HSE06//r2SCAN+rVV10 predicts that the removal of one surface atom as SiF4(g) on F/Si(100), coverage 8.5 F nm⁻², adsorbed on the clean p(2×2) buckled-dimer reconstruction (1.18 nm² cell) (remark: not checked against measurements; a rebuilt layer, which a real surface needn't reach; an upper bound) has an E_removal (easiest site found, any ligands from the surface) of 3.14 eV.

RPBE//r2SCAN+rVV10 gives the removal of one surface atom as GeCl(g) on Si0.5Ge0.5(100)-(2×1), with one Cl on each dimer atom, after adsorbing 1.6 O per nm² (1.23 nm² cell) (remark: not checked against measurements; a rebuilt layer, which a real surface needn't reach; an upper bound; one random arrangement of the alloy) an E_removal (easiest site found, any ligands from the surface) of 3.05 eV.

RPBE//r2SCAN+rVV10 gives the removal of one surface atom as AlCl2(g) on Cl-adsorbed Al(110) (θ = 13.3 Cl/nm², initially adsorbate-free surface) (0.90 nm² cell) (remark: not checked against measurements; a rebuilt layer, which a real surface needn't reach; an upper bound) an E_removal (easiest site found, any ligands from the surface) of 2.08 eV.

r2SCAN+rVV10 gives the removal of one surface atom as Cu(g) on F-adsorbed Cu(111) (θ = 27.3 F/nm², initially adsorbate-free surface) (0.66 nm² cell) (remark: not checked against measurements; a rebuilt layer, which a real surface needn't reach; an upper bound) an E_removal (easiest site found, any ligands from the surface) of 4.19 eV.

rev-vdW-DF2//r2SCAN+rVV10 predicts that the removal of one surface atom as HfF4(g) on HF/m-HfO₂(-111) at a coverage of 10.7 HF per nm², starting from the clean surface (1.31 nm² cell) (remark: not checked against measurements; a rebuilt layer, which a real surface needn't reach; an upper bound) has an E_removal (easiest site found, any ligands from the surface) of 2.45 eV.